Computed values

rhombohedral ZnLaPtAu (space group R3m)
functional: hybrid DFT (HSE06)
electronic density of states near the Fermi level (within about 0.2 eV): 0.369 states/eV per atom
mean Fermi velocity ⟨v<sub>F</sub>⟩: 7.194 10⁵ m/s

hexagonal TiRuSi (space group P-62m), in the TiCoSi lattice
functional: DFT-PBEsol
electronic density of states near the Fermi level (within about 0.2 eV): 0.527 states/eV per atom

tetragonal SrPtSn (space group P4/nmm)
functional: DFT-PBEsol
electronic density of states near the Fermi level (within about 0.2 eV): 0.629 states/eV per atom
ħω_p (directional average): 3.939 eV
Drude ħω_p (ab-plane component): 4.499 eV
intraband plasma frequency ω<sub>p</sub> (E ∥ c): 2.461 eV
direction-averaged ρλ: 16.08 10⁻¹⁶ Ω m²
basal-plane resistivity scaling figure of merit (ρ<sub>0λ</sub>): 12.40 10⁻¹⁶ Ω m²

hexagonal LuCuSi (space group P6<sub>3</sub>mc)
functional: DFT (r2SCAN)
electronic density of states near the Fermi level (within about 0.2 eV): 0.189 states/eV per atom

hexagonal Be<sub>5</sub>Ti (space group P6/mmm)
functional: PBEsol+SOC
electronic density of states near the Fermi level (within about 0.2 eV): 0.324 states/eV per atom

tetragonal MgCu<sub>2</sub>SbS<sub>4</sub> (space group I-42m)
functional: r2SCAN+SOC
electronic density of states near the Fermi level (within about 0.2 eV): 0.406 states/eV per atom

orthorhombic MnCu<sub>5</sub> (space group Cmmm)
functional: HSEsol
electronic density of states near the Fermi level (within about 0.2 eV): 0.264 states/eV per atom
spin polarization P close to the Fermi level: -5.81 %
maximum site-projected spin moment: 4.309 μ_B

PtRh (space group R-3m)
functional: BLYP
electronic density of states near the Fermi level (within about 0.2 eV): 2.001 states/eV per atom
mean Fermi velocity ⟨v<sub>F</sub>⟩: 3.684 10⁵ m/s

monoclinic Ag<sub>3</sub>CuIn<sub>2</sub> (space group Pm), under +1.5% shear between [001] and [010]
functional: DFT-PBEsol
electronic density of states near the Fermi level (within about 0.2 eV): 0.266 states/eV per atom
E<sub>strain</sub>: 0.512 meV/atom
shear component of the stress tensor: 0.561 GPa

orthorhombic SrCaAu<sub>2</sub>Zn (space group Imm2), uniaxial strain ∥ [001]: +2%
functional: AM05
electronic density of states near the Fermi level (within about 0.2 eV): 0.484 states/eV per atom
E<sub>strain</sub>: 2.127 meV/atom
uniaxial normal stress (compression negative): 1.110 GPa

GeSiC (space group Imm2)
functional: DFT-PBEsol
electronic density of states near the Fermi level (within about 0.2 eV): 0.107 states/eV per atom

2H-NbS2 (space group P63/mmc), +3% uniaxial strain along [11-20]
functional: HSE06+D3(BJ)
electronic density of states near the Fermi level (within about 0.2 eV): 0.709 states/eV per atom
E<sub>strain</sub>: 8.862 meV/atom
uniaxial normal stress (compression negative): 4.834 GPa

cubic Pd<sub>3</sub>In (space group Pm-3m), biaxially strained by +1.5% in the (111) plane
functional: OFR2
electronic density of states near the Fermi level (within about 0.2 eV): 0.815 states/eV per atom
mean Fermi velocity ⟨v<sub>F</sub>⟩: 3.524 10⁵ m/s
E<sub>strain</sub>: 5.576 meV/atom
average in-plane normal stress (+ tensile, − compressive): 3.691 GPa

orthorhombic CaYIr<sub>2</sub>Ga (space group Imm2), under +1.5% shear between [001] and [100]
functional: HISS
electronic density of states near the Fermi level (within about 0.2 eV): 0.390 states/eV per atom
E<sub>strain</sub>: 0.658 meV/atom
shear component of the stress tensor: 0.703 GPa

L12 Pt3In (space group Pm-3m), +2.25% uniaxial strain along [111]
functional: SCAN+rVV10
electronic density of states near the Fermi level (within about 0.2 eV): 0.658 states/eV per atom
mean Fermi velocity ⟨v<sub>F</sub>⟩: 4.162 10⁵ m/s
E<sub>strain</sub>: 5.649 meV/atom
uniaxial normal stress (compression negative): 5.310 GPa

tetragonal HfIr<sub>2</sub>Ga (space group I4/mmm), biaxially strained by -1.6% in the (001) plane
functional: hybrid DFT (HSE06)
electronic density of states near the Fermi level (within about 0.2 eV): 0.191 states/eV per atom
mean Fermi velocity ⟨v<sub>F</sub>⟩: 10.56 10⁵ m/s
E<sub>strain</sub>: 9.105 meV/atom
average in-plane normal stress (+ tensile, − compressive): -5.906 GPa

rhombohedral Ta<sub>2</sub>CTe<sub>2</sub> (space group R-3m)
functional: HSE03
electronic density of states near the Fermi level (within about 0.2 eV): 0.192 states/eV per atom

tetragonal VGaRu<sub>2</sub> (space group P4/mmm)
functional: DFT (r2SCAN)
electronic density of states near the Fermi level (within about 0.2 eV): 0.373 states/eV per atom
mean Fermi velocity ⟨v<sub>F</sub>⟩: 3.679 10⁵ m/s

tetragonal SrMgZnGa<sub>2</sub> (space group I-4m2), under 3 GPa
functional: hybrid DFT (HSE06)
electronic density of states near the Fermi level (within about 0.2 eV): 0.371 states/eV per atom

tetragonal LiMgLaPd<sub>2</sub> (space group I-4m2), +1.6% uniaxial deformation along [100], cell otherwise fixed
functional: r2SCAN+SOC
electronic density of states near the Fermi level (within about 0.2 eV): 0.464 states/eV per atom
E<sub>strain</sub>: 1.535 meV/atom
uniaxial normal stress (compression negative): 1.480 GPa

tetragonal ZrMo<sub>5</sub>Ge<sub>2</sub> (space group P-4m2)
functional: r2SCAN+SOC
electronic density of states near the Fermi level (within about 0.2 eV): 0.460 states/eV per atom

trigonal TiWS<sub>3</sub>Se (space group P3m1)
functional: r2SCAN+D3(BJ)
electronic density of states near the Fermi level (within about 0.2 eV): 0.354 states/eV per atom

tetragonal SrZrAg<sub>2</sub> (space group P4/mmm)
functional: vdW-DF2
electronic density of states near the Fermi level (within about 0.2 eV): 1.094 states/eV per atom
mean Fermi velocity ⟨v<sub>F</sub>⟩: 2.534 10⁵ m/s

hexagonal CaAuAs (space group P-6m2), +4.5% uniaxial deformation along [1-100], cell otherwise fixed
functional: optPBE-vdW
electronic density of states near the Fermi level (within about 0.2 eV): 0.253 states/eV per atom
mean Fermi velocity ⟨v<sub>F</sub>⟩: 3.598 10⁵ m/s
E<sub>strain</sub>: 15.99 meV/atom
uniaxial normal stress (compression negative): 4.604 GPa